Simulation summary

Eu$_3$Sb$_2$As$_2$ (Fdd2) | PBE+U | E$_f$: -0.87 eV atom⁻¹
SnGeSe2 (P4mm) | rVV10 | E$_f$: -0.18 eV atom⁻¹
Zr6Fe8Cu15 (Fm-3m) | PBE | E$_f$: -0.01 eV atom⁻¹
15R-ZnS | PBE+D3(BJ) (remark: doubtful: it includes the strain energy of another functional's geometry) | E$_f$: -0.91 eV atom⁻¹ [experiment: ZnS (phase not stated): formation enthalpy -201 kJ/mol (298 K)]
Al$_2$W$_3$Nb$_3$ (Pmm2) | PBE | E$_f$: -0.11 eV atom⁻¹
PbYPTe (P4/mmm) | r2SCAN (remark: doubtful: it includes the strain energy of another functional's geometry) | E$_f$: -0.92 eV atom⁻¹
BiPbMnBa (Imm2) | MACE-MPA-0 (machine-learned potential) | E$_f$: -0.20 eV atom⁻¹
Ni$_2$CoIrSi$_4$ (Pm) | PET-OMat-S (machine-learned potential) | E$_f$: -0.54 eV atom⁻¹
Al$_6$P$_5$As (C222) | LDA (remark: doubtful: it includes the strain energy of another functional's geometry) | E$_f$: -0.58 eV atom⁻¹
Sc$_3$La$_4$LuSi$_4$ (C2/m) | PBE (remark: doubtful: it includes the strain energy of another functional's geometry) | E$_f$: -0.59 eV atom⁻¹
B$_2$Al$_3$P$_4$As (R3m) | LAK (remark: doubtful: it includes the strain energy of another functional's geometry) | E$_f$: -0.28 eV atom⁻¹
Pb$_3$Sn$_2$CGe$_4$ (R3m) | PET-MAD-S 1.6 (machine-learned potential) | E$_f$: 0.44 eV atom⁻¹
C15 Bi$_2$Rb | r2SCAN (remark: doubtful) | E$_f$: -0.34 eV atom⁻¹
CuCdSSe (Pmm2) | PBE | E$_f$: -0.32 eV atom⁻¹
CdPbSeTe (R3m) | LDA (remark: doubtful: it includes the strain energy of another functional's geometry) | E$_f$: -0.35 eV atom⁻¹
Re$_2$RbO$_6$ (Fd$\bar{3}$m) | LDA (remark: doubtful: it includes the strain energy of another functional's geometry) | E$_f$: -1.96 eV atom⁻¹
GeSi$_3$O$_8$ (Immm) | r2SCAN+rVV10 (remark: doubtful: it includes the strain energy of another functional's geometry) | E$_f$: -2.71 eV atom⁻¹
Ga2AlB3N6 (P-6) | PET-OMAD-S+D3(BJ) (machine-learned potential) | E$_f$: -0.72 eV atom⁻¹
ZnCd$_2$MgSe$_4$ (Pm) | PBE | E$_f$: -0.78 eV atom⁻¹
Ni$_3$Dy$_2$Si$_5$ (Ibam) | PBE | E$_f$: -0.80 eV atom⁻¹
NaGaTe₂ (I4/mcm, no. 140) | PET-OMat-S (machine-learned potential) | E$_f$: -0.59 eV atom⁻¹
ZnPbTe$_2$ (R$\bar{3}$m) | r2SCAN | E$_f$: -0.33 eV atom⁻¹
Al2B3P5 (R3m) | PBEsol | E$_f$: -0.24 eV atom⁻¹
PbCd2SSe2 (P-3m1) | revPBE | E$_f$: -0.46 eV atom⁻¹